Compound; Case; Theory; Remark; Result
amorphous In-Ga-Zn-O (In:Ga:Zn = 1:3:2); "O atom (bonded to 2 In, 1 Ga and 1 Zn; 3.05 Å from the defect) at interstitial H (charge -1; as H on metal; nearest metals In at 1.7 Å, Zn at 1.9 Å, Ga at 2.3 Å, Ga at 2.9 Å and In at 3.3 Å)"; r²SCAN; "not checked against measurements; a learned potential made the glass; usually not the lowest form at this charge; without the cell's charged background, about 0.2 eV higher per unit of positive charge; with the core hole its sign may differ"; "initial-state O 1s core-level binding energy shift relative to the O average in the defect-free film 0.10 eV; initial-state O 1s core-level shift (CLS) from the same atom's binding energy in the pristine structure 0.13 eV"
Ru (0001), bare; "reaction Ru(dmpd)2 → C14H21Ru* + H* (by C-H scission; Ru(dmpd)2 = bis(2,4-dimethylpentadienyl)ruthenium), 1.01 nm² periodic slab, gas held at 10 Pa"; transition-state theory on optB88-vdW//r2SCAN+rVV10; "r2SCAN+rVV10 missed its lab check on sticking probabilities; crowded by its periodic images"; "log10 of the reverse rate constant in s⁻¹ at 250 °C 5.5; log10 of the reaction probability at 250 °C 0.0"
aluminum nitride (AlN); interstitial carbon atom (Cᵢ), net magnetization 1 μB (q = +1), 2 μB (q = 0); HSE06 + one-dimensional multiphonon theory; "the spin is unsure; from an extrapolated curve; depends on where the coupling is taken; such values missed their lab check badly, and real capture can be far faster"; "direct non-radiative multiphonon capture cross-section for holes at room temperature, defect initially in charge state 0 1.8e-21 cm²; direct non-radiative multiphonon capture cross-section for holes at 150 K, defect initially in charge state 0 1.1e-21 cm²; direct non-radiative multiphonon capture cross-section for holes at 450 K, defect initially in charge state 0 5.1e-21 cm²; Cp (300 K, direct multiphonon capture, defect charge q = 0 before capture) 1.7e-14 cm³/s; Ea(σp) near 300 K, q = 0 before capture 0.05 eV"
gas-phase dissociative ionization e⁻ + Hf(iPr)Cl3 → Hf(iPr)Cl2 + Cl⁺ + 2 e⁻; -; PBE0-D3(BJ)//ωB97X-D3(BJ); not checked against measurements; thermochemical onset at 0 K 18.39 eV